Calculated properties

| Crystal | Space group | System | Functional | Remark | Result |
|---|---|---|---|---|---|
| MgZnO2 | I4_1/amd | -2.25% (001) biaxial strain, out-of-plane dimension fixed | G0W0+BSE | - | refractive index at 589 nm with excitons 1.912 |
| TaO | R-3m | - | LDA | - | density of states within about 0.2 eV of the Fermi level 0.411 states/eV per atom; mean Fermi velocity 8.078 10⁵ m/s |
| V2Mo | Fmmm | - | SOGGA | - | density of states within about 0.2 eV of the Fermi level 1.111 states/eV per atom; mean Fermi velocity 4.440 10⁵ m/s |
| Au2In2PdSb | R3m | - | HSE06 | - | volume 22.7 Å³/atom |
| CaPtCuGe2 | I-4m2 | - | LAK | - | volume 18.8 Å³/atom |
| Ge4STe3 | C2/m | - | PBEsol | - | formation energy -0.11 eV/atom |
| BaCu2GeS4 | P3_121 | pressurized to 3 GPa | PBEsol | without LO-TO splitting | highest zone-center phonon frequency 406 cm-1 |
| Ta2NbSb | Ama2 | - | PBEsol | - | elastic Debye temperature 332.4 K |
| FePdPt2 | P4/mmm | - | PBEsol | - | density of states within about 0.2 eV of the Fermi level 1.071 states/eV per atom; shear modulus (Hill average) 86.97 GPa; Young's modulus (Hill average) 232.5 GPa; elastic constant C11 318.8 GPa; elastic constant C12 213.4 GPa; elastic constant C13 193.3 GPa |
| SrNi2Si2 | I4/mmm | (001)-plane biaxial strain: -1.2% | r2SCAN | - | strain normal to the (001) plane 1.499 % |
| MgHgZn2S4 | R3m | +2.4% biaxial strain in the (0001) plane | DD-RSH-CAM | - | theoretical smallest direct gap 2.436 eV |
| Ca4PbTe5 | I4/mmm | pressurized to 0.5 GPa | r2SCAN | - | static dielectric constant 24.2 |
| KInO2 | P6_3/mmc | - | optPBE-vdW | doubtful | hole mass (harmonic mean over directions) 1.862 m_e |
| Cd2SnSiP4 | I-4 | - | r2SCAN | without LO-TO splitting | highest zone-center phonon frequency 455 cm-1 |
| BaCa | P6_3/mmc | - | r2SCAN | - | phonon-limited resistivity at 300 K 61.9 μΩ cm |
| LiCaN | P4_2/mmc | - | PET-MAD-S 1.6 (machine-learned potential) | - | volume 15.3 Å³/atom |